DFT results

compound & functional & remark & 0 K thermochemical threshold energy [eV] \\
\hline
dissociative ionization of gas-phase AlH2Br by electron impact to give AlHBr⁺ + H + 2e⁻ & r2SCAN-D4//ωB97X-D3(BJ) & not checked against measurements & 10.81 \\